* the reaction CH2CHO* + O* → CHCHO* + OH* on W(110): rev-vdW-DF2 (remark: not checked against measurements) energy of reaction with all species adsorbed separately 0.74 eV
* the reaction ScCl* → Sc* + Cl* on Al/Sc-terminated Al3Sc(111): RPBE//rev-vdW-DF2 (remark: this method puts whole depositions too far uphill) energy of reaction with all species adsorbed separately 1.07 eV
* the reaction cyclo[C(C(CH)(CH2))CH(O)CHC(C)CHCH]* → cyclo[C(C(C)(CH2))CH(O)CHC(C)CHCH]* + H* on Ru(0001): RPBE//rev-vdW-DF2 (remark: not checked against measurements) energy of reaction with all species adsorbed separately -0.17 eV
* hydrogen-passivated germanium (110) surface, reaction H* + H* → H2(g) (recombinative desorption) at two bonded surface atoms (Ge-H and Ge-H), surface cell area 1.36 nm²: r²SCAN+rVV10 (remark: not checked against measurements) reaction energy ΔEr to the isolated products 1.39 eV, surface reaction energy excluding product desorption 1.34 eV, desorption energy E_des (gaseous product) 0.05 eV
* reaction Si(CH3)2(N(C(CH3)(NCH3))(CH3))* → Si(CH3)(N(C(CH3)(NCH3))(CH3))* + CH3* on Ir(111): RPBE//rev-vdW-DF2 (remark: not checked against measurements) energy of reaction with all species adsorbed separately -0.50 eV
* reaction SiH4* → SiH3* + H* on Si-terminated CoSi2(111) precovered with 3.6 CO per nm², 1.12 nm² surface supercell: RPBE//rev-vdW-DF2 (remark: not checked against measurements) energy of reaction with all species adsorbed separately -0.21 eV
* amorphous Si3N4 with 4.3 NH2 and 4.3 NH per nm², reaction C2H3O2* + H* → AcOH at a full inhibitor layer of acetic acid (bound by AcOH + NH2* → C2H3O2* + NH3; 4.3 per nm²), 1.16 nm² cell: ωB97M-V//r²SCAN+rVV10 (remark: r2SCAN+rVV10 missed its lab check on layers' densities and losses; its edge-sharing tetrahedra may be unusually reactive; one patch of a glass that a learned potential made; the slab has a lower form) ΔEr (products adsorbed on the surface) 2.05 eV, ΔE_rxn (separated products) 4.24 eV, desorption energy E_des of the gas-phase product 2.19 eV
* amorphous SiO2 with 4.1 OH per nm², reaction O-H* + PCl3 → O-PCl2* + HCl, 1.45 nm² cell: ωB97M-V//r²SCAN+rVV10 with a CCSD(T) cluster correction (remark: not checked against measurements; one patch of a glass that a learned potential made; the slab has a lower form) reaction energy from the separated reactants to the adsorbed products -0.53 eV, ΔE_rxn (separated reactants → separated products) -0.23 eV, desorption energy E_des of the gas-phase product 0.30 eV
* AlH(CH3)Br(a) → AlH(CH3)(a) + Br(a) on the Al-terminated (110) face of Al3Ta: RPBE//rev-vdW-DF2 (remark: this method puts whole depositions too far uphill) energy of reaction with all species adsorbed separately 0.29 eV
* the reaction CH2CHCH2O* → CH2CHCHO* + H* on Cu(111): RPBE//rev-vdW-DF2 (remark: not checked against measurements) energy of reaction with all species adsorbed separately 0.28 eV
* amorphous SiBCN with 8% H (modelled as Si28B24N54C8H10), reaction B-C + HF → B-F + H-C of one molecule with one B-C bond, at one 1.55 Å bond picked for a low transition state, with the attacked B bonded to 2 N and 1 C, and the leaving C to 3 B and 1 Si at angles of 93°, 99° and 105° to the bond: r²SCAN+rVV10 (remark: this method missed its lab check on reaction energies; the glass is a bond-switching model; this glass's gap and easiest reactions may be those of defects) energy change on reaction, starting from the free gas and the gas-free glass (negative when favoured) -0.62 eV
* the reaction SiBrN(CH3)2* → SiN(CH3)2* + Br* on Si-terminated tetragonal MoSi2(112): optB88-vdW//rev-vdW-DF2 (remark: not checked against measurements) energy of reaction with all species adsorbed separately -0.09 eV
* SiICH3* → CH3* + SiI* on Si-terminated Mo3Si(110): rev-vdW-DF2 (remark: not checked against measurements) energy of reaction with all species adsorbed separately 0.37 eV
* CCHC(a) → CHC(a) + C(a) on Rh(111) precovered with 13.9 × 10¹⁴ O atoms/cm², 1.01 nm² surface supercell: r²SCAN+rVV10//rev-vdW-DF2 (remark: not checked against measurements; the surface itself rearranges; the layer rearranges into a higher form than its reference, and a lower one may exist; an adsorbed state may be short-lived; an adsorbed atom has sunk below the surface; the slab's lower magnetic state isn't used) energy of reaction with all species adsorbed separately -0.24 eV
* COH(a) → OH(a) + C(a), NiSi(111), Ni/Si termination: RPBE//rev-vdW-DF2 (remark: not checked against measurements; the surface itself rearranges) energy of reaction with all species adsorbed separately -1.43 eV
* reaction Ti(N(CH3)2)2Cl* + AlH3Cl* → TiH(N(CH3)2)2Cl* + AlH2Cl* on Al-terminated Al3Ti(110): rev-vdW-DF2 (remark: this method puts whole depositions too far uphill) energy of reaction with all species adsorbed separately -0.37 eV